Calculated properties

nitrogen substituting for oxygen near the interface of amorphous HfO2 on amorphous InGaZn4O7, 1.7 Å deep in the a-HfO2 layer measured from interface 2, bonded to 3 Hf by HSE (remark: one site in one model; a metastable level; includes a wider rearrangement of the stack; this method missed its lab check; includes rebonding) → vertical level above valence band of amorphous InGaZn4O7 (charge 0 to -1) 3.31 eV, relaxation energy after the vertical transition (charge 0 to -1) 1.48 eV, vertical level above valence band of amorphous InGaZn4O7 (charge -1 to 0) 0.41 eV, relaxation energy after the vertical transition (charge -1 to 0) 1.42 eV, mass-weighted displacement ΔQ between the charge states (0/-1) 20.0 amu^½ Å